First-principles data

PBEsol at r²SCAN's lattice run on zinc-blende InP (F-43m), Mg on In's site next to interstitial H, charge 0, C3v symmetry (remark: the cell may be too small) finished: H–P bond length at the defect (64-site supercell, single k-point) = 1.429 Å, Mg–H bond length at the defect (64-site supercell, single k-point) = 2.086 Å
rev-vdW-DF2 run on adsorbed MoOCl4 on the Si-terminated tetragonal-phase MoSi2(112) slab with a preadsorbed N(CH3)2 coverage of 3.2 nm⁻², 1.24 nm² cell finished: sum of net atomic Bader charges over the adsorbate = -1.85 e, change in work function due to adsorption = 1.06 eV, harmonic ν_max of the adsorbate = 603 cm-1
optB88-vdW//rev-vdW-DF2 run on Al(CH3)3(ads) → Al(CH3)2(ads) + CH3(ads) on Al3Ta(110) (Al termination, I precoverage 5.7 nm⁻²), 1.4 nm² cell (remark: this method puts whole depositions too far uphill; the layer rearranges into a higher form than its reference, and a lower one may exist; it may split as it lands; an adsorbed state may be short-lived) finished: reaction energy for separately adsorbed reactants and products = -0.24 eV
r²SCAN-D4/SMD//B3LYP-D4 run on HF-mediated aqueous cleavage, with H3O⁺, of the Si-Si bond of SiF2-Si on a cage edge, in a ten-atom silicon cluster model capped with H mimicking a (100) face, 3 further explicit waters, etchant at 1 mol/L, its parts already together, associative path (remark: this method missed its lab check; no saddle was found, so a constrained structure stands in for it) finished: ΔG‡ of TS2 (Si–Si scission, 25 °C) measured from the separated reactants = 99.4 kJ mol⁻¹
harmonic transition-state theory on optB88-vdW//rev-vdW-DF2 run on reaction Ni(iPr-amd)2* → Ni(CH3CH(CH3)NC(CH2)NCH(CH3)CH3)(iPr-amd)* + H* on Ni/Si-terminated NiSi(111) precovered with 0.6 iPr-amd per nm², 1.54 nm² cell, iPr-amd: N,N'-diisopropylacetamidinate (remark: the same calculation in rev-vdW-DF2 missed its lab check on clean surfaces' barriers; the surface itself rearranges; may be too fast, as any rise to the separated fragments isn't counted) finished: lg(k_fwd/s⁻¹) at 200 °C = -1.2, lg(k_fwd/s⁻¹) at 300 °C = 1.3, lg(k_fwd/s⁻¹) at 400 °C = 3.1
r²SCAN run on amorphous In-Zn-O with In:Zn = 1:1, In atom (bonded to 6 O; 3.47 Å from the defect) at interstitial H (charge -1; as a hydroxyl; nearest metals In at 2.6 Å, In at 2.7 Å, In at 3.2 Å, In at 3.2 Å and In at 3.4 Å) (remark: not checked against measurements; a learned potential made the glass; it may ionize in a larger cell; metals trap two of the electrons, and in HSE06 such forms are almost never as stable as charge +1; without the cell's charged background, about 0.2 eV higher per unit of positive charge; with the core hole its sign may differ) finished: initial-state indium 1s core-electron binding energy minus its mean value in the film without defects = 0.06 eV, In 1s binding energy shift in the initial-state approximation, relative to the same atom without the defect = -0.14 eV
rev-vdW-DF2 run on (CH3)3CN elimination from Mo((CH3)3CN)2(N(CH3)2)2* to Mo((CH3)3CN)(N(CH3)2)2* + (CH3)3CN* on Mo(321) with a CO precoverage of 5.4 per nm², 1.67 nm² cell (remark: this method missed its lab check on clean surfaces' barriers; the barrier may be far too high, as the path may not begin at the reactant's lowest pose; the layer rearranges into a higher form than its reference, and a lower one may exist; the clean surface's value is doubtful) finished: ΔE_TS relative to the clean surface (gas-phase reference for both) = 1.73 eV
RPBE//rev-vdW-DF2 run on Ru(acac)2(CO)2 adsorbed on Al-terminated RuAl(100) precovered with 1.9 CH3CH(CH2)CH3 per nm², 1.61 nm² cell, acac: acetylacetonate (remark: the same calculation in rev-vdW-DF2 missed its lab check on clean surfaces) finished: adsorption energy (negative values indicate binding) = -0.95 eV, change in adsorption energy relative to the clean surface (positive = weaker binding) = 1.24 eV
r²SCAN on HSE06 geometries run on monoclinic gallium sesquioxide, nitrogen at the oxygen position complexed with zinc at the gallium position (N_{O}–Zn_{Ga}), charge +3, spin 1/2, on the Ga site with 4 O at a mean 1.84 Å and the O site with 3 Ga at a mean 1.91 Å, about Cs symmetry, nucleus: Ga with 6 O at 1.86 to 2.25 Å, 2.62 Å from the atom with the most spin finished: N↑ − N↓ in the atom's Voronoi cell = 0.007 electrons
r²SCAN+rVV10//rev-vdW-DF2 run on Ir(MeCp)(cod) adsorbed on Ir(100), cod: 1,5-cyclooctadiene (remark: the same calculation in rev-vdW-DF2 missed its lab check on binding energies) finished: harmonic-oscillator adsorption free energy at 10 Pa, 200 °C = -0.74 eV, harmonic-oscillator adsorption free energy at 10 Pa, 300 °C = -0.45 eV, harmonic-oscillator adsorption free energy at 10 Pa, 400 °C = -0.17 eV
r²SCAN run on α-aluminum(III) oxide (R-3c), magnesium at the aluminum position complexed with nitrogen at the oxygen position (Mg_{Al}–N_{O}), charge +2, atom: N with 2 O at 1.49 to 1.50 Å, 2 Al at 2.09 to 2.20 Å and 1 Mg at 2.13 Å, part of the defect finished: ground-state Bader charge of N = -0.43 e
transition-state theory with Eckart tunneling on PBE0-D3(BJ)//ωB97X-D3(BJ) run on the gas-phase protolysis Ta(CH3)(NH2)2Cl2 + NH3 → Ta(NH2)3Cl2 + CH4 (remark: the same calculation in ωB97M-V missed its lab check on rates) finished: log10 of the high-pressure-limit rate constant (cm³ molecule⁻¹ s⁻¹) at 100 °C = -18.9, log10 of the high-pressure-limit rate constant (cm³ molecule⁻¹ s⁻¹) at 200 °C = -18.1, log10 of the high-pressure-limit rate constant (cm³ molecule⁻¹ s⁻¹) at 300 °C = -17.5, log10 of the high-pressure-limit rate constant (cm³ molecule⁻¹ s⁻¹) at 400 °C = -17.0
TASK on r²SCAN geometries run on ZnSe:As (F-43m, N_As = 6.9×10²⁰ cm⁻³, 3.12% of Se sites), periodic array of neutral dopants, at the undoped r2SCAN lattice, no spin-orbit coupling (remark: not checked against measurements) finished: ΔE on doping, lowest split VBM level (minority spin) = -0.373 eV, spectral weight of the lowest-energy component of the split valence band maximum in the minority-spin channel = 22 %, doping-induced shift of the second-lowest level of the split valence band edge (minority spin) = 0.214 eV, share of the valence-band-edge spectral weight in its second-lowest split component (minority spin) = 77 %
PBE0-D3(BJ)/SMD//B3LYP-D4 with no outer waters run on aqueous conversion of [Y(C2HO4)(H2O)6]²⁺ (square antiprismatic, singlet, ligand bound by 2 carboxyl O, protonated at carboxyl O) to [Y(C2HO4)(H2O)7]²⁺ (dodecahedral, singlet, ligand bound by 1 carboxyl O, protonated at carboxyl O), balanced by liquid water; ligand, in any protonation state: oxalate (remark: not checked against measurements) finished: standard-state Gibbs free energy change (25 °C) = 20.6 kJ mol⁻¹
PBEsol ΔSCF on HSE06 geometries run on amorphous Al2O3 on an amorphous In3GaZn2O8 substrate, O atom (bonded to 1 Zn at 1.95 Å and 2 In at 2.07 Å; 5.7 Å from the defect's centre; 6.8 Å into the amorphous In3GaZn2O8 from the interface) at an O vacancy (charge 0; 6.8 Å into the amorphous In3GaZn2O8 from the interface) in a stack (remark: atoms' shifts narrowly missed their lab check; one small model of the interface; includes a wider rearrangement of the stack; atoms move off their sites) finished: O 1s core-level shift (CLS) referenced to the same atom in the defect-free cell = -0.19 eV, ΔE_B^initial(O 1s) vs. the same atom without the defect = -0.03 eV, final-state component of the O 1s CLS vs. the same atom in the defect-free cell = -0.16 eV
r²SCAN on r²SCAN+rVV10 geometries run on Si32C16O48H32 supercell representing OSG (SiCOH) with one CH2 bridge per three oxygen bridges, reaction Si-O + H2S → Si-SH + H-O of one molecule with one Si-O bond, mean over 3 typical bonds (remark: the same calculation in r2SCAN+rVV10 missed its lab check on reaction energies; the glass is a bond-switching model; at some sites the attacked bond doesn't fully break) finished: energy of the product minus that of the free molecule plus the empty glass = 2.03 eV
HSE06 ΔSCF on r²SCAN+rVV10 geometries run on bare Cu2O (111) substrate, C atom (bonded to 3 H and N; one of 2 alike) of intact adsorbed SiMe3(NMe2), coverage 0.81 per nm² (remark: not checked against measurements; another termination may be more stable; the surface is metastable, as it has a lower form) finished: shift in carbon 1s binding energy from its value for C bonded to 3 H and one N in N,N-dimethyltrimethylsilylamine vapour = -0.17 eV
PBE0-D3(BJ)//ωB97X-D3(BJ) run on product complex of the gas-phase reaction Hf(N(CH3)2)3Cp + HOSiH2OSiH2OH → Hf(OSiH2OSiH2OH)(N(CH3)2)2Cp + HN(CH3)2, singlet; path: direct proton transfer from the second OH; second reactant: a molecular model of a pair of neighbouring silanols; surface modeled: silica (remark: not checked against measurements) finished: H − H(separated reactants) at 298 K = -173.7 kJ mol⁻¹
PBEsol on HSE06 geometries run on BN (F-43m), Mg on B's site next to a vacancy of B, charge -1, spin 1/2, about C1 symmetry, nucleus: Mg with 4 N at 1.86 to 1.97 Å, part of the defect, 2.81 Å from the atom with the most spin (remark: the ground state is unsure; the isotropic part lacks core polarization) finished: isotropic hyperfine constant a(²⁵Mg) = -0.03 MHz, ²⁵Mg axial hyperfine parameter b (A∥ = a + 2b) = -0.10 MHz
HSE run on O vacancy with 2 N in place of 2 O beside it near the interface of orthorhombic Hf0.5Zr0.5O2(100) on amorphous SiO2, 0.3 Å into the orthorhombic Hf0.5Zr0.5O2 from interface 1 (remark: one site in one model; one charge is only metastable; the defect moves or rebonds away from this site; includes a wider rearrangement of the stack; this method missed its lab check) finished: position of the 0/-1 level above the valence-band top of orthorhombic Hf0.5Zr0.5O2 = 6.81 eV
GGA-PBEsol run on clean Si0.75Ge0.25(001)-2×1, band of the wag of PH2 bonded to Si (one mode per cell) at the reacting site after the step PH3(g) → PH2* + H* (at the two atoms of one dimer (bare Si and bare Si)), 2.4 nm² cell (remark: not checked against measurements; the product may have lower forms; rough, from few k-points) finished: IR intensity per cell summed over both in-plane directions = 97 km/mol
HSE06 on r²SCAN geometries run on germanium(II) telluride (R3m), polar rhombohedral structure, in uniaxial strain normal to (11-20), lateral lattice held (remark: past the first instability in r2SCAN; on a coarse k-mesh that may miss the band edges) finished: bandgap at the r2SCAN peak stress = 0.57 eV
ωB97M-V/C-PCM//B3LYP-D4 run on acidic hydrolytic cleavage of the Ti-O bond joining TiF3 and OSi(OH)3 by H3O⁺ in aqueous solution, as a cluster model of titanium silicate, 3 further explicit waters, etchant at 1 mol/L, hydrolysis (remark: this method missed its lab check; the metal has fewer neighbors than in many solids, so may react far more easily than its film; the metal may hold too few waters; ωB97M-V's barriers on metals are below measured ones; forms with a further bridge, which can be much lower, were left out) finished: overall free-energy barrier ΔG‡ (25 °C, largest climb from the reactants or any earlier minimum) = 52.9 kJ mol⁻¹, log10 of the per-bond transition state theory rate in s⁻¹ at 25 °C in 1 M etchant = 3.5
RPBE on r²SCAN geometries run on titanium diboride (P6/mmm), vacancy-assisted potassium migration, on Ti's site, paired with a vacancy of Ti (remark: the same calculation in r2SCAN missed its lab check; may not be converged with the cell's size) finished: Q at fixed vacancy concentration = 5.15 eV